detailed balance with unit sticking on optB88-vdW//rev-vdW-DF2 predicts that MoOI3 on Si-terminated tetragonal MoSi2(112) (remark: the same calculation in rev-vdW-DF2 missed its lab check on binding energies; some starts fell apart, so it may be short-lived) has a log10(kd/s⁻¹) for desorption at 200 °C of -21.8, a log10(kd/s⁻¹) for desorption at 300 °C of -14.7 and a log10(kd/s⁻¹) for desorption at 400 °C of -9.7.
HSE06 on r²SCAN+rVV10 geometries predicts that gadolinium-doped Hf0.5Zr0.5O2 in the polar Pca2_1 phase, Gd on 6.25% of cation sites with compensating V_O on 1.56% of O sites ((111) film at 0% biaxial strain, one quasi-random Hf15Zr15Gd2O63 cell, uniform polarization reversal with oxygen crossing the cation planes, through Pbcm) (remark: 4f levels left out) has a calculated E_gap (at the transition state) of 4.9 eV.
rev-vdW-DF2//r²SCAN+rVV10 gives the etch step CF4(g) → CF3 (on 1 O) + F (on 1 Ga and 1 Zn) (CF4 breaking its C-F bond) on amorphous InGaZnO4 with no adsorbates or capping groups (1.16 nm² cell) (remark: not checked against measurements; one patch of a glass that a learned potential made) an initial-state adsorption energy Ead (negative for binding) of -0.27 eV and a ΔE (separated reactants → product) of -1.41 eV.
HSE06 hybrid DFT gives Pca2_1 Hf0.5Zr0.5O2:(La,Si) with 12.5% La and 6.25% Si on the cation sublattice and 3.12% charge-compensating V_O on the O sublattice (stress-free, one quasi-random Hf13Zr13La4Si2O62 cell) (remark: not checked against measurements; the polar phase is strongly distorted) a VRH bulk modulus of 161 GPa and a shear modulus (Voigt–Reuss–Hill average) of 64 GPa.
RPBE//r²SCAN+rVV10 predicts that a neutral Sn atom on Si's site in H-covered 4H-SiC(11-20) (1.07 nm² cell) (remark: r2SCAN+rVV10 missed its lab check) has a segregation energy from the fifth atomic layer to the top atomic layer (negative if favourable) of -0.81 eV, a segregation energy from the fifth atomic layer to the second atomic layer (negative if favourable) of -0.22 eV, a segregation energy from the fifth atomic layer to the third atomic layer (negative if favourable) of -0.06 eV and a segregation energy from the fifth atomic layer to the fourth atomic layer (negative if favourable) of 0.00 eV.
r²SCAN+rVV10 gives the band of the antisymmetric C-H stretch of CH2 bonded to C and N (mixed with the symmetric C-H stretch of CH3 bonded to C; the higher in wavenumber of 2 such; one mode per cell) at the reacting site after the step O-H* + Hf(NEtMe)4 → O-Hf(NEtMe)3* + HNEtMe on α-cristobalite SiO2(101) with 4.9 single silanols per nm² (1.6 nm² cell) (remark: the product may have lower forms) an average length of the stretching bonds of 1.098 Å, a k∥ (Cartesian, interatomic, along the bond) of 28.2 eV/Å² and an assigned motion's contribution to the vibrational band of 49 %.
r²SCAN-D4//ωB97X-D3(BJ) predicts that the dissociative (e,2e) reaction of gas-phase GeH(GeH3) leading to neutral Ge(GeH3) and the H⁺ ion (remark: not checked against measurements) has a 0 K thermochemical limit for the reaction of 16.42 eV.
RPBE predicts that complex of one Mo atom on an Al site and one Al vacancy in cubic AlMo3 (Pm-3n) (remark: the same calculation in r2SCAN missed its lab check on diffusion in compounds) has an effective defect formation energy in the stoichiometric compound at 300 °C of 4.14 eV.